Computed values

Sb substituting for V in VMoN2 (space group P-6m2) (1 in 9) was studied in PBEsol+DMFT, where its largest screened d-shell local moment in the paramagnetic phase equals 0.206 Bohr magnetons and its largest instantaneous d-shell moment m_inst equals 1.733 Bohr magnetons.
A (001)-cut slab of Ni2Mn (about 11 Å thick ({100} on the underlying cubic axes)) was studied in PBEsol+DMFT, where its largest screened d-shell local moment in the paramagnetic phase equals 3.834 Bohr magnetons and its largest instantaneous d-shell moment m_inst equals 3.930 Bohr magnetons.
A freestanding sheet of Ta2NiSe6 (space group C2/m) (1 layer) was studied in PBEsol+DMFT, where its largest screened d-shell local moment in the paramagnetic phase equals 0.021 Bohr magnetons, its largest instantaneous d-shell moment m_inst equals 0.982 Bohr magnetons and its QP mass enhancement equals 1.027.
Substitutional palladium on the platinum site (PdPt) (site 3 of 3) in Pt5Co3 (space group P4/mmm) (20% Pd) was studied in PBEsol+DMFT, where its largest screened d-shell local moment in the paramagnetic phase equals 1.686 Bohr magnetons and its largest instantaneous d-shell moment m_inst equals 1.929 Bohr magnetons.
Within PBEsol+DMFT, Sn4CuNi (space group P4/mmm) is found to have a largest screened d-shell local moment in the paramagnetic phase of 0.044 Bohr magnetons and a largest instantaneous d-shell moment m_inst of 0.950 Bohr magnetons.
Cr3Cu2SbS8 (space group R-3m) was studied in PBEsol+DMFT, where its largest screened d-shell local moment in the paramagnetic phase equals 3.085 Bohr magnetons and its largest instantaneous d-shell moment m_inst equals 3.318 Bohr magnetons.
Al5PtMoNb (space group Pmm2) was studied in PBEsol+DMFT, where its largest screened d-shell local moment in the paramagnetic phase equals 0.122 Bohr magnetons, its largest instantaneous d-shell moment m_inst equals 1.735 Bohr magnetons and its QP mass enhancement equals 1.083.
TiLaGe(100) surface (space group P4/nmm) (4.1 Å film) was studied in PBEsol+DMFT, where its largest screened d-shell local moment in the paramagnetic phase equals 0.717 Bohr magnetons, its largest instantaneous d-shell moment m_inst equals 1.763 Bohr magnetons and its QP mass enhancement equals 1.504.
Within PBEsol+DMFT, Ti2Co3Pt3 (space group R-3m) is found to have a largest screened d-shell local moment in the paramagnetic phase of 0.492 Bohr magnetons, a largest instantaneous d-shell moment m_inst of 1.592 Bohr magnetons and a QP mass enhancement of 1.704.
SnFe2SrBa2O9 (space group P-3m1) was studied in PBEsol+DMFT, where its largest screened d-shell local moment in the paramagnetic phase equals 3.851 Bohr magnetons and its largest instantaneous d-shell moment m_inst equals 4.001 Bohr magnetons.
Substitutional nickel on the gallium site (NiGa) (4-fold site) in β-Ga2O3 (1 in 12) was studied in PBEsol+DMFT, where its largest screened d-shell local moment in the paramagnetic phase equals 2.687 Bohr magnetons and its largest instantaneous d-shell moment m_inst equals 2.735 Bohr magnetons.
A (0001)-cut slab of Co3Nb (about 14 Å thick) was studied in PBEsol+DMFT, where its largest screened d-shell local moment in the paramagnetic phase equals 0.547 Bohr magnetons, its largest instantaneous d-shell moment m_inst equals 1.766 Bohr magnetons and its QP mass enhancement equals 1.697.
Within PBEsol+DMFT, substitutional tungsten on the molybdenum site (W_Mo) in MoV2TiN4 (space group P3m1) (1 in 4) is found to have a largest screened d-shell local moment in the paramagnetic phase of 0.268 Bohr magnetons and a largest instantaneous d-shell moment m_inst of 1.782 Bohr magnetons.
AlNiRuMn (space group F-43m) was studied in PBEsol+DMFT, where its largest screened d-shell local moment in the paramagnetic phase equals 3.390 Bohr magnetons and its largest instantaneous d-shell moment m_inst equals 3.591 Bohr magnetons.
Within PBEsol+DMFT, neutral iron on the tantalum site (FeTa) in FeTa (space group Pm-3m) (32-atom cell) is found to have a largest screened d-shell local moment in the paramagnetic phase of 2.467 Bohr magnetons and a largest instantaneous d-shell moment m_inst of 2.718 Bohr magnetons.
D019 Co3W (space group P6_3/mmc) was studied in PBEsol+DMFT, where its largest screened d-shell local moment in the paramagnetic phase equals 0.206 Bohr magnetons and its largest instantaneous d-shell moment m_inst equals 1.453 Bohr magnetons.
Within PBEsol+DMFT, a neutral B vacancy in Hf2Co6B (space group P4/mmm) (36-atom cell) is found to have a largest screened d-shell local moment in the paramagnetic phase of 0.651 Bohr magnetons and a largest instantaneous d-shell moment m_inst of 1.532 Bohr magnetons.
L12 GaFe3 (space group Pm-3m) was studied in PBEsol+DMFT, where its largest screened d-shell local moment in the paramagnetic phase equals 1.784 Bohr magnetons and its largest instantaneous d-shell moment m_inst equals 2.326 Bohr magnetons.
Within PBEsol+DMFT, substitutional manganese on the rhodium site (MnRh) in Ni2RhHf (space group P4/mmm) (1 in 8) is found to have a largest screened d-shell local moment in the paramagnetic phase of 3.445 Bohr magnetons and a largest instantaneous d-shell moment m_inst of 3.622 Bohr magnetons.
Within PBEsol+DMFT, Sb substituting for Co (12-fold site) in Co4N (space group Pm-3m) (1 in 28) is found to have a largest screened d-shell local moment in the paramagnetic phase of 1.754 Bohr magnetons and a largest instantaneous d-shell moment m_inst of 1.928 Bohr magnetons.
Within PBEsol+DMFT, Mo substituting for Ti in Heusler TiCo2Al (space group Fm-3m) (1 in 8) is found to have a largest screened d-shell local moment in the paramagnetic phase of 0.469 Bohr magnetons and a largest instantaneous d-shell moment m_inst of 1.732 Bohr magnetons.
Substitutional lithium on the iron site (LiFe) (8-fold site) in eta-Fe5Si3 (5% Li) was studied in PBEsol+DMFT, where its largest screened d-shell local moment in the paramagnetic phase equals 0.837 Bohr magnetons and its largest instantaneous d-shell moment m_inst equals 1.896 Bohr magnetons.
Within PBEsol+DMFT, neutral gallium on the platinum site (GaPt) (5-fold site) in Ga4Pt3MnY2 (space group P-4m2) (30-atom cell) is found to have a largest screened d-shell local moment in the paramagnetic phase of 3.161 Bohr magnetons and a largest instantaneous d-shell moment m_inst of 3.395 Bohr magnetons.
Within PBEsol+DMFT, RhMnHf2(110) surface (space group P4/mmm) (4.5 Å film) is found to have a largest screened d-shell local moment in the paramagnetic phase of 1.676 Bohr magnetons, a largest instantaneous d-shell moment m_inst of 2.501 Bohr magnetons and a QP mass enhancement of 2.409.